DFT results

| Compound | Symmetry | Functional | Remark | N(E) within ~0.2 eV of E_F [states/eV per atom] |
|---|---|---|---|---|
| WGeNi | I4mm | DFT (PBE) | doubtful | 0.248 |